YPt2Zn4 (P4_2/mnm, tetragonal); DFT (r2SCAN); number of electrons in occupied 4d states per Y atom: 2.2; occupied Y 4d band center relative to the Fermi level: -3.11 eV; number of electrons in occupied 5d states per Pt atom: 9.3; occupied Pt 5d band center relative to the Fermi level: -3.57 eV; number of electrons in occupied 3d states per Zn atom: 10; occupied Zn 3d band center relative to the Fermi level: -7.53 eV
C10H22N4O10 (C2); r2SCAN+rVV10; number of electrons in occupied 2p states per N atom: 4.3; centre of gravity of the occupied N 2p states with respect to the top of the valence band: -6.86 eV
rock-salt GdBi; r2SCAN+rVV10; number of electrons in occupied 5d states per Gd atom: 2.0; number of electrons in occupied 4f states per Gd atom: 7.1; occupied Gd 4f band center relative to the Fermi level: -5.86 eV; number of electrons in occupied 6s states per Bi atom: 1.6; occupied Bi 6s band center relative to the Fermi level: -10.69 eV; number of electrons in occupied 6p states per Bi atom: 3.8
Th5GeSb4 (I4/m); r2SCAN+rVV10; number of electrons in occupied 6d states per Th atom: 2.7; number of electrons in occupied 5f states per Th atom: 0.5; occupied Th 5f band center relative to the Fermi level: -1.66 eV; number of electrons in occupied 4s states per Ge atom: 1.3; occupied Ge 4s band center relative to the Fermi level: -8.20 eV; number of electrons in occupied 4p states per Ge atom: 3.0
RaMoF5 (P2_12_12_1, orthorhombic); r2SCAN+U; number of electrons in occupied 4d states per Mo atom: 3.9; centre of gravity of the occupied Mo 4d states with respect to the top of the valence band: -2.62 eV; number of electrons in occupied 2p states per F atom: 5.7; centre of gravity of the occupied F 2p states with respect to the top of the valence band: -4.32 eV
Fe6PdPt5 (Immm); DFT (r2SCAN); number of electrons in occupied 3d states per Fe atom: 6.5; occupied Fe 3d band center relative to the Fermi level: -3.28 eV; number of electrons in occupied 4d states per Pd atom: 9.3; occupied Pd 4d band center relative to the Fermi level: -3.53 eV; number of electrons in occupied 5d states per Pt atom: 9.0; occupied Pt 5d band center relative to the Fermi level: -3.78 eV
LaYZn2Ge2 (P63/mmc); DFT (r2SCAN); number of electrons in occupied 5d states per La atom: 2.2; occupied La 5d band center relative to the Fermi level: -2.45 eV; number of electrons in occupied 4f states per La atom: 0.2; occupied La 4f band center relative to the Fermi level: -1.67 eV; number of electrons in occupied 4d states per Y atom: 2.4; occupied Y 4d band center relative to the Fermi level: -2.34 eV
Ba3CaRhO6 (R-3c, rhombohedral); DFT (r2SCAN); number of electrons in occupied 5p states per Ba atom: 5.8; centre of gravity of the occupied Ba 5p states with respect to the top of the valence band: -11.62 eV; number of electrons in occupied 4d states per Rh atom: 7.0; centre of gravity of the occupied Rh 4d states with respect to the top of the valence band: -3.24 eV; number of electrons in occupied 2p states per O atom: 5.2; centre of gravity of the occupied O 2p states with respect to the top of the valence band: -2.54 eV
ScZrAg2 (P4mm, tetragonal); DFT (r2SCAN); number of electrons in occupied 3d states per Sc atom: 1.9; occupied Sc 3d band center relative to the Fermi level: -1.15 eV; number of electrons in occupied 4d states per Zr atom: 3.2; occupied Zr 4d band center relative to the Fermi level: -1.25 eV; number of electrons in occupied 4d states per Ag atom: 9.8; occupied Ag 4d band center relative to the Fermi level: -5.27 eV
DyCoGa (Pnma); DFT (r2SCAN); number of electrons in occupied 5d states per Dy atom: 2.3; occupied Dy 5d band center relative to the Fermi level: -2.21 eV; number of electrons in occupied 3d states per Co atom: 7.8; occupied Co 3d band center relative to the Fermi level: -1.93 eV; number of electrons in occupied 4s states per Ga atom: 1.2; occupied Ga 4s band center relative to the Fermi level: -6.72 eV
Cu3Ag (P6_3/mmc, hexagonal); DFT (r2SCAN); number of electrons in occupied 3d states per Cu atom: 9.8; occupied Cu 3d band center relative to the Fermi level: -2.75 eV; number of electrons in occupied 4d states per Ag atom: 9.8; occupied Ag 4d band center relative to the Fermi level: -5.35 eV
La2Pd4AlSn (P-3m1, trigonal); DFT (r2SCAN); number of electrons in occupied 5d states per La atom: 2.0; occupied La 5d band center relative to the Fermi level: -2.51 eV; number of electrons in occupied 4f states per La atom: 0.2; occupied La 4f band center relative to the Fermi level: -2.33 eV; number of electrons in occupied 4d states per Pd atom: 9.3; occupied Pd 4d band center relative to the Fermi level: -3.33 eV
HfTaCo4 (F-43m, cubic); DFT (r2SCAN); number of electrons in occupied 5d states per Hf atom: 3.2; occupied Hf 5d band center relative to the Fermi level: -2.93 eV; number of electrons in occupied 5d states per Ta atom: 4.1; occupied Ta 5d band center relative to the Fermi level: -2.74 eV; number of electrons in occupied 3d states per Co atom: 7.8; occupied Co 3d band center relative to the Fermi level: -2.72 eV
K6U5O15(AsO4)2 (P2_1/c, monoclinic); DFT (r2SCAN); number of electrons in occupied 4s states per As atom: 0.5; centre of gravity of the occupied As 4s states with respect to the top of the valence band: -8.45 eV; number of electrons in occupied 4p states per As atom: 1.2; centre of gravity of the occupied As 4p states with respect to the top of the valence band: -4.91 eV; number of electrons in occupied 2p states per O atom: 4.6; centre of gravity of the occupied O 2p states with respect to the top of the valence band: -2.41 eV
Na3Y3NpTe8 (R-3m, rhombohedral); r2SCAN+rVV10; number of electrons in occupied 5p states per Te atom: 4.7; centre of gravity of the occupied Te 5p states with respect to the top of the valence band: -1.66 eV
RbZn2In2F7 (R32, rhombohedral); DFT (r2SCAN); number of electrons in occupied 4p states per Rb atom: 6.0; centre of gravity of the occupied Rb 4p states with respect to the top of the valence band: -10.64 eV; number of electrons in occupied 3d states per Zn atom: 9.9; centre of gravity of the occupied Zn 3d states with respect to the top of the valence band: -6.22 eV; number of electrons in occupied 5s states per In atom: 1.6; centre of gravity of the occupied In 5s states with respect to the top of the valence band: -2.57 eV
Ag2Au5Ge2 (P-1, triclinic); DFT (r2SCAN); number of electrons in occupied 4d states per Ag atom: 9.9; occupied Ag 4d band center relative to the Fermi level: -4.71 eV; number of electrons in occupied 5d states per Au atom: 9.7; occupied Au 5d band center relative to the Fermi level: -4.76 eV; number of electrons in occupied 4s states per Ge atom: 1.7; occupied Ge 4s band center relative to the Fermi level: -8.44 eV
Ca2Y2Au3 (R-3m, rhombohedral); DFT (r2SCAN); number of electrons in occupied 4d states per Y atom: 2.2; occupied Y 4d band center relative to the Fermi level: -2.00 eV; number of electrons in occupied 5d states per Au atom: 9.7; occupied Au 5d band center relative to the Fermi level: -5.00 eV
Gd5Sb3 (P6_3/mcm, hexagonal); r2SCAN+rVV10; number of electrons in occupied 5p states per Sb atom: 3.7; occupied Sb 5p band center relative to the Fermi level: -3.24 eV
Y8CAs3Te4 (R-3m, rhombohedral); r2SCAN+rVV10; number of electrons in occupied 4d states per Y atom: 2.0; number of electrons in occupied 2p states per C atom: 3.4; occupied C 2p band center relative to the Fermi level: -2.28 eV; number of electrons in occupied 4s states per As atom: 1.5; occupied As 4s band center relative to the Fermi level: -11.30 eV; number of electrons in occupied 4p states per As atom: 3.9
MgInGa2 (Pmmn); DFT (r2SCAN); number of electrons in occupied 5s states per In atom: 1.3; occupied In 5s band center relative to the Fermi level: -4.51 eV; number of electrons in occupied 5p states per In atom: 1.7; occupied In 5p band center relative to the Fermi level: -3.98 eV; number of electrons in occupied 4s states per Ga atom: 1.4; occupied Ga 4s band center relative to the Fermi level: -5.63 eV
Cu10GaAl6 (P-31m, trigonal); DFT (r2SCAN); number of electrons in occupied 3d states per Cu atom: 9.7; occupied Cu 3d band center relative to the Fermi level: -3.98 eV; number of electrons in occupied 4s states per Ga atom: 1.0; occupied Ga 4s band center relative to the Fermi level: -7.33 eV; number of electrons in occupied 4p states per Ga atom: 2.6; occupied Ga 4p band center relative to the Fermi level: -4.33 eV
SrPt3In3 (P63/m); DFT (r2SCAN); number of electrons in occupied 5d states per Pt atom: 9.2; occupied Pt 5d band center relative to the Fermi level: -3.17 eV; number of electrons in occupied 5s states per In atom: 1.3; occupied In 5s band center relative to the Fermi level: -5.75 eV; number of electrons in occupied 5p states per In atom: 1.9; occupied In 5p band center relative to the Fermi level: -3.22 eV
C11H16BrClNOPt (P-1, triclinic); r2SCAN+rVV10; number of electrons in occupied 2p states per N atom: 3.5; centre of gravity of the occupied N 2p states with respect to the top of the valence band: -5.86 eV; number of electrons in occupied 1s states per H atom: 0.7; centre of gravity of the occupied H 1s states with respect to the top of the valence band: -5.43 eV; number of electrons in occupied 5d states per Pt atom: 8.6; centre of gravity of the occupied Pt 5d states with respect to the top of the valence band: -1.82 eV